First-principles data

| compound | system | method | remark | result |
|---|---|---|---|---|
| initially bare Al(111), after adsorbing 14.5 H per nm² | reaction 1/2 H2(g) → H(surface), 0.83 nm² cell | r2SCAN+rVV10 | this method missed its lab check; a rebuilt layer, which a real surface needn't reach | ΔEr averaged over coverage from 0 to this value 0.07 eV; ΔEr averaged over the coverage interval starting at 10.9 nm⁻² and ending at this coverage 0.06 eV |
| rearranged form of bare β-Si3N4(0001), after replacing 4.0 N per nm² by 3 Cl each | reaction N(surface) + 3 HCl(g) → 3 Cl(surface) + NH3(g), 1.50 nm² cell | (RPA+rSE)@PBEsol//r2SCAN+rVV10 | not checked against measurements; a rebuilt layer, which a real surface needn't reach; its edge-sharing tetrahedra may be unusually reactive | ΔEr averaged over coverage from 0 to this value -3.61 eV |
| initially bare Ir(111), after adsorbing 3.9 N per nm² | reaction NH3(g) → N(surface) + 3/2 H2(g), 0.76 nm² cell | rev-vdW-DF2//r2SCAN+rVV10 | r2SCAN+rVV10 missed its lab check | ΔEr averaged over coverage from 0 to this value 0.68 eV |
| NiAl (110) surface, bare before adsorption, with 17.3 × 10¹⁴ N atoms/cm² adsorbed | reaction NH3(g) → N(surface) + 3/2 H2(g), 0.92 nm² surface cell | rev-vdW-DF2//r2SCAN+rVV10 | r2SCAN+rVV10 missed its lab check; a rebuilt layer, which a real surface needn't reach | ΔEr averaged over coverage from 0 to this value 0.37 eV |
| amorphous HfO2 with 6.7 OH per nm², after adsorbing 3.3 HCl per nm² | reaction HCl(g) → HCl(surface, split or whole), 1.20 nm² cell | (RPA+rSE)@PBEsol//r2SCAN+rVV10 | not checked against measurements; a rebuilt layer, which a real surface needn't reach; one patch of a glass that a learned potential made; rSE may overbind here | ΔEr averaged over coverage from 0 to this value -1.37 eV |
| initially bare bixbyite In2O3(111), after adsorbing 0.6 HCl per nm² | reaction HCl(g) → HCl(surface, split or whole), 1.78 nm² cell | rev-vdW-DF2//r2SCAN+rVV10 | not checked against measurements | ΔEr averaged over coverage from 0 to this value -2.43 eV |
| AlN(10-10), with one OH on each top Al and one H on each top N, after replacing 4.3 OH per nm² by F | reaction OH(surface) + 1/2 F2(g) → F(surface) + 1/2 O2(g) + 1/2 H2(g), 0.93 nm² surface cell | RPBE//r2SCAN+rVV10 | not checked against measurements; the starting surface has a lower form | ΔEr averaged over coverage from 0 to this value -0.87 eV |
| TiN (100) surface, bare before adsorption, with 16.8 × 10¹⁴ Br atoms/cm² adsorbed | reaction HBr(g) → Br(surface) + 1/2 H2(g), 0.71 nm² surface cell | RPBE//r2SCAN+rVV10 | not checked against measurements; a rebuilt layer, which a real surface needn't reach; the slab may be too thin | ΔEr averaged over coverage from 0 to this value -0.16 eV |
| initially clean Cu(110) after adsorption of 2.8 Br atoms per nm² | reaction 1/2 Br2(g) → Br(surface), 0.72 nm² surface cell | RPBE//r2SCAN+rVV10 | r2SCAN+rVV10 missed its lab check | ΔEr averaged over coverage from 0 to this value -1.63 eV; ΔEr averaged over the coverage interval starting at 1.4 nm⁻² and ending at this coverage -1.63 eV |
| originally adsorbate-free amorphous Al2O3 following oxygen-to-chlorine exchange (7.2 O removed per nm², 2 Cl added per O removed) | reaction O(surface) + Cl2(g) → 2 Cl(surface) + 1/2 O2(g), 1.11 nm² surface cell | r2SCAN+rVV10 | not checked against measurements; a rebuilt layer, which a real surface needn't reach; one patch of a glass that a learned potential made | ΔEr averaged over coverage from 0 to this value -0.06 eV |
| hydroxylated α-quartz SiO2(0001) (9.7 geminal silanols/nm²) after adsorption of 5.6 HF/nm² | reaction HF(g) → HF(surface, split or whole), 1.44 nm² surface cell | HSE06//r2SCAN+rVV10 | not checked against measurements | ΔEr averaged over coverage from 0 to this value -0.59 eV; ΔEr averaged over the coverage interval starting at 4.2 nm⁻² and ending at this coverage -0.41 eV |
| hydroxylated β-Ga2O3(010) surface (5.8 terminal OH nm⁻², 5.8 bridging OH nm⁻²) after substitution of Cl for 2.9 OH nm⁻² | reaction OH(surface) + HCl(g) → Cl(surface) + H2O(g), 1.37 nm² surface cell | RPBE//r2SCAN+rVV10 | not checked against measurements | ΔEr averaged over coverage from 0 to this value -0.52 eV; ΔEr averaged over the coverage interval starting at 0.7 nm⁻² and ending at this coverage -0.51 eV |
| HCl/anatase-TiO2(101) (coverage 7.8 nm⁻², clean starting surface) | reaction HCl(g) → HCl(surface, split or whole), 1.16 nm² surface cell | rev-vdW-DF2//r2SCAN+rVV10 | not checked against measurements | ΔEr averaged over coverage from 0 to this value -0.81 eV; ΔEr averaged over the coverage interval starting at 5.2 nm⁻² and ending at this coverage -0.29 eV |
| H/Si(111), coverage 1.3 H nm⁻², adsorbed on the clean 2×2 adatom/rest-atom reconstruction | reaction 1/2 H2(g) → H(surface), 1.53 nm² surface cell | r2SCAN+rVV10 | this method missed its lab check on metals | ΔEr averaged over coverage from 0 to this value -0.94 eV |
| initially bare InP(110), after adsorbing 0.7 HCl per nm² | reaction HCl(g) → HCl(surface, split or whole), 1.47 nm² cell | HSE06//r2SCAN+rVV10 | r2SCAN+rVV10 missed its lab check on metals | ΔEr averaged over coverage from 0 to this value -1.30 eV |
| bare buckled-dimer Ge(100), p(2×2) cell, following hydrogen adsorption to 7.8 × 10¹⁴ cm⁻² | reaction 1/2 H2(g) → H(surface), 1.28 nm² surface cell | RPBE//r2SCAN+rVV10 | r2SCAN+rVV10 missed its lab check on metals; a rebuilt layer, which a real surface needn't reach | ΔEr averaged over coverage from 0 to this value -0.28 eV; ΔEr averaged over the coverage interval starting at 6.2 nm⁻² and ending at this coverage 0.10 eV |
| initially bare NiO(100), after replacing 0.7 O per nm² by 2 Cl each | reaction O(surface) + 2 HCl(g) → 2 Cl(surface) + H2O(g), 1.38 nm² cell | HSE06//r2SCAN+rVV10 | not checked against measurements | ΔEr averaged over coverage from 0 to this value -0.90 eV |
| Si0.5Ge0.5(100)-(2×1), with one H on each dimer atom, after adsorbing 0.8 O per nm² | reaction O(g) → O(surface), 1.23 nm² cell | HSE06//r2SCAN+rVV10 | r2SCAN+rVV10 missed its lab check on metals; a rebuilt layer, which a real surface needn't reach; one random arrangement of the alloy | ΔEr averaged over coverage from 0 to this value -6.12 eV |
| rearranged form of bare C54-TiSi2(001), after adsorbing 3.8 Cl per nm² | reaction HCl(g) → Cl(surface) + 1/2 H2(g), 1.57 nm² surface cell | rev-vdW-DF2//r2SCAN+rVV10 | not checked against measurements; a rebuilt layer, which a real surface needn't reach | ΔEr averaged over coverage from 0 to this value -1.82 eV |
| RuAl (110) surface, bare before adsorption, with 1.0 × 10¹⁴ I atoms/cm² adsorbed | reaction I(g) → I(surface), 1.00 nm² surface cell | r2SCAN+rVV10 | this method missed its lab check; its electronic state is in doubt; r2SCAN+rVV10's magnetism here may be an artefact | ΔEr averaged over coverage from 0 to this value -3.36 eV |
| GaN (10-10) surface, bare before adsorption, with 12.2 × 10¹⁴ F atoms/cm² adsorbed | reaction F(g) → F(surface), 0.99 nm² surface cell | r2SCAN+rVV10 | not checked against measurements; a rebuilt layer, which a real surface needn't reach | ΔEr averaged over coverage from 0 to this value -4.13 eV |
| initially clean W(110) after adsorption of 7.1 O atoms per nm² | reaction 1/2 O2(g) → O(surface), 0.85 nm² surface cell | rev-vdW-DF2//r2SCAN+rVV10 | r2SCAN+rVV10 missed its lab check | ΔEr averaged over coverage from 0 to this value -4.34 eV; ΔEr averaged over the coverage interval starting at 4.7 nm⁻² and ending at this coverage -4.32 eV |
| HF-adsorbed fluorinated m-ZrO2(-111) (rearranged, with surface F, 0.8 HF/nm²) | reaction HF(g) → HF(surface, split or whole), 1.33 nm² surface cell | RPBE//r2SCAN+rVV10 | not checked against measurements; a rebuilt layer, which a real surface needn't reach | ΔEr averaged over coverage from 0 to this value -0.17 eV |
| pre-fluorinated wurtzite ZnO(10-10) (rearranged, F-bearing) that has lost 0.7 O/nm² and gained 2 F in place of each lost atom | reaction O(surface) + F2(g) → 2 F(surface) + 1/2 O2(g), 1.34 nm² surface cell | rev-vdW-DF2//r2SCAN+rVV10 | not checked against measurements; a rebuilt layer, which a real surface needn't reach | ΔEr averaged over coverage from 0 to this value -4.22 eV |